According to TASK, H_i near the Al2O3/Al0.25Ga0.75N(0001) interface (a-Al2O3 on Ga-face Al0.25Ga0.75N(0001), interface 1, 1.2 Å into the a-Al2O3, 1 O neighbours for q = +1, 1 Al for q = -1) (remark: one site in one model; a metastable level in HSE06; the H stays a proton, with its electrons on the stack's own atoms; its depth differs with its charge; the same calculation in HSE06 missed its lab check) has a defect transition level (0/-1) above E_V of Al0.25Ga0.75N of 2.09 eV.